Task: estimate the r²SCAN result for a (10-11) slab of Ti4MoC5 (P6_3/mmc, #194).
Answer: surface formation energy 2.92 J/m²

Task: estimate the r²SCAN result for the (001) surface of Ba8Sr8Ti15GeO48 (I4mm) (remark: may be polar).
Answer: surface formation energy 1.29 J/m²